Compound, Symmetry, Case, Functional, Remark, Result
Ni3Sb2, #72, "under biaxial strain of +2% in the (001) plane, other dimensions fixed", r²SCAN+SOC, -, D(E) averaged from about 0.2 eV below to about 0.2 eV above EF 0.455 states/eV per atom
Lu2Si2Se7, #12, -, MACE-MPA-0 (machine-learned potential), without LO-TO splitting, highest phonon wavenumber at q = 0 (without LO–TO splitting) 353 cm⁻¹
Rb3MnO4, #121, -, DFT (r2SCAN), -, ΔHf -1.82 eV atom⁻¹
MnNF, #31, at 8 GPa, DFT (r2SCAN), doubtful, calculated minimum direct band gap 0.553 eV
Nb2CrAg, #123, -, DFT (r2SCAN), -, ΔHf 0.28 eV atom⁻¹
Mn2FeIr2CoAl2, P-4m2, -, DFT (r2SCAN), doubtful, volume per atom 13.2 Å3/atom
Ti2Nb3MoC4, #156, -, PET-OMat-S (machine-learned potential), -, volume per atom 13.0 Å3/atom
RbLiGeF6, #149, -, mBEEF, -, strong-absorption edge at α = 10 × 10⁴ cm⁻¹ 7.959 eV; power reflection coefficient at 589 nm 2.413 %; refractive index at 589 nm 1.368; extinction coefficient κ (λ = 589 nm) 0.000; refractive index at 193 nm 1.460; extinction coefficient κ (λ = 193 nm) 0.000